First-principles data

## Al1 Mg1 P2 Rb1 in P2/c
r2SCAN meta-GGA results
density: 2.68 g/cm³
energy above competing phases: -34 meV/atom
cohesive energy: 3.37 eV/atom

## Mo1 O3 in Pa$\bar{3}$
r2SCAN+U results
density: 4.22 g/cm³
energy above competing phases: 10 meV/atom
observed: Mo1 O3 (molybdite, Pnma): density = 4.72 g/cm³

## Pr1 S3 Sc1 in Pnma
r2SCAN meta-GGA results
density: 4.15 g/cm³
energy above competing phases: -16 meV/atom

## Pd2 Ru1 Ti2 in I4/mmm
r2SCAN meta-GGA results
density: 9.12 g/cm³
energy above competing phases: 31 meV/atom
cohesive energy: 5.46 eV/atom
states at Fermi level: 0.42 per eV per atom

## Cd1 F1 H1 S1 in Pmn2$_1$
r2SCAN+rVV10 results
density: 3.75 g/cm³
energy above competing phases: 64 meV/atom
cohesive energy: 3.07 eV/atom

## ScPt7 in Fm-3m
r2SCAN meta-GGA results
density: 18.83 g/cm³
energy above competing phases: 26 meV/atom
cohesive energy: 6.03 eV/atom
states at Fermi level: 1.06 per eV per atom

## Ba1 O3 Ru1 in P6$_3$/mmc, without spin polarization
r2SCAN meta-GGA results
density: 6.61 g/cm³
cohesive energy: 5.36 eV/atom
states at Fermi level: 0.756 per eV per atom

## Ca1 O8 W1 Zr2 in I$\bar{4}$2m
r2SCAN meta-GGA results
density: 6.14 g/cm³
cohesive energy: 6.90 eV/atom